Simulation summary

Q: What does DFT (PBEsol) give for Al$_4$As$_3$P [Pm$\bar{3}$m, cubic]?
A: The elastic Debye temperature is 351.1 K.

Q: What does DFT (PBEsol) give for Ti$_2$IrSi$_2$ [C2/m, monoclinic]?
A: The elastic Debye temperature is 455.7 K.

Q: What does EAM (force field) give for Cu$_8$Pt$_3$ [C2/m, monoclinic]?
A: The elastic Debye temperature is 280.6 K.

Q: What does DFT (PBEsol) give for ScRhAu2 [I4/mmm]?
A: The elastic Debye temperature is 299.2 K.

Q: What does DFT (PBEsol) give for PbSbO$_2$I [Cmcm, orthorhombic]?
A: The elastic Debye temperature is 217.3 K.

Q: What does r2SCAN meta-GGA give for Y3Ag2Al [C2/m]?
A: The elastic Debye temperature is 254.4 K.

Q: What does r2SCAN meta-GGA give for Ta2C [Pnma]?
A: The elastic Debye temperature is 450.6 K.

Q: What does DFT (PBEsol) give for Cu3Ag3Sn2Sb2 [Pm]?
A: The elastic Debye temperature is 198.1 K.

Q: What does DFT (PBEsol) give for Li$_5$Sc$_3$ [Cmmm, orthorhombic]?
A: The elastic Debye temperature is 366.5 K.

Task: estimate the DFT (PBEsol) result for Hf$_2$FePtSb$_2$ [I$\bar{4}$2d, tetragonal].
Answer: elastic Debye temperature 305.6 K

Q: What does PET-OMat-S (machine-learned potential) give for La2CrFeB8 [Amm2]?
A: The elastic Debye temperature is 704.1 K.

Q: What does r2SCAN meta-GGA give for Y$_4$Se$_3$STe$_2$ [C2, monoclinic]?
A: The elastic Debye temperature is 238.6 K.

Task: estimate the r2SCAN meta-GGA result for Sr2IrGa2 [C2/m].
Answer: elastic Debye temperature 184.5 K

Q: What does r2SCAN meta-GGA give for hexagonal BaSrRh6Zn4 [P6/mmm]?
A: The elastic Debye temperature is 309.3 K.

Q: What does DFT (PBEsol) give for ScZrZn2 [P4/mmm]?
A: The elastic Debye temperature is 333.9 K.

Task: estimate the r2SCAN meta-GGA result for HfMo$_3$ [Immm, orthorhombic].
Answer: elastic Debye temperature 350.9 K